First-principles data

compound & symmetry & functional & remark & enthalpy of formation [eV per atom] & experiment \\
\hline
CdBe4S4Se & R3m, no. 160 & vdW-DF3-opt2 & doubtful: it includes the strain energy of another functional's geometry & -0.96 & - \\
Hf2PtSe4Te2 & P3m1, no. 156 & rVV10 & - & -0.86 & - \\
Nb2Ru2CN & Imm2 & PBEsol & - & -0.24 & - \\
Mg4ZnCdO6 & C2/m, no. 12 & r²SCAN & - & -2.40 & - \\
TiNb2RuN4 & Pmm2, no. 25 & r²SCAN & - & -0.96 & - \\
Au4SnSiS6 & Cm, no. 8 & PBEsol & - & -0.23 & - \\
potassium nitrite (KNO2) & Cm, no. 8 & MS-B86bl & - & -0.83 & formation enthalpy = -370.2 kJ/mol (monoclinic, 298 K) \\
BaSrAgZn & R3m, no. 160 & r²SCAN & - & -0.22 & - \\
LiIrS2 & P-3m1, no. 164 & LDA & - & -0.91 & - \\
ZnSb2Te & R3m & HSE06+D3(BJ) & - & -0.14 & - \\
ThSeF2 & Pmmn & HSE06 & - & -3.42 & - \\
TiNbSi2 & Pmc21 & HSE06 & doubtful: it includes the strain energy of another functional's geometry & -0.75 & - \\
Mg2CdZn2Te5 & R3m, no. 160 & HSE06 & - & -0.77 & - \\
KCuS & Cmcm, no. 63 & r²SCAN & - & -0.87 & - \\
Li2LaS3 & P-3m1, no. 164 & r2SCAN+SOC & - & -1.55 & - \\
Ca3Sr3As4P2 & P-62m, no. 189 & MACE-MPA-0 (machine-learned potential) & - & -1.08 & - \\
In4AlBi5 & I-4 & SevenNet-0 (machine-learned potential) & - & 0.02 & - \\
Ba3Bi2 & P-3m1 & PBEsol & - & -0.95 & - \\
NbRuMo2 & F-43m, no. 216 & PET-OMAD-S (machine-learned potential) & - & -0.04 & - \\
Al4NPAs2 & I-4, no. 82 & PET-OMAD-S+D3(BJ) (machine-learned potential) & - & -0.58 & - \\
PdAuSn & I4mm, no. 107 & r²SCAN & - & -0.26 & - \\
AuS2Cl & C2221, no. 20 & r2SCAN+rVV10 & doubtful: it includes the strain energy of another functional's geometry & -0.26 & - \\
MgZn2Se2Te & Cm, no. 8 & WC & doubtful: it includes the strain energy of another functional's geometry & -0.70 & - \\
KCo2P2 & I4/mmm, no. 139 & RPA@r2SCAN & doubtful: it includes the strain energy of another functional's geometry & -0.49 & - \\
V2PdCu & P4/mmm, no. 123 & PBEsol & - & -0.03 & - \\
rubidium oxide (Rb2O) & R-3m, no. 166 & WC & doubtful: it includes the strain energy of another functional's geometry & -0.96 & Rb2O (antifluorite, Fm-3m): formation enthalpy = -330 kJ/mol (298 K) \\
Cu5InF8 & I-4, no. 82 & PBEsol & - & -1.29 & - \\
NaLa2RuO6 & C2/m, no. 12 & r²SCAN & not the ground state & -2.62 & - \\
NiAu2Si & I4/mmm, no. 139 & PBEsol & - & 0.05 & - \\
Fe3RuAl8 & Immm & r²SCAN & - & -0.38 & - \\
NaTlS2 & R3m, no. 160 & PBEsol & - & -0.53 & - \\
HfZr2CN2 & Imm2, no. 44 & TM & - & -1.64 & - \\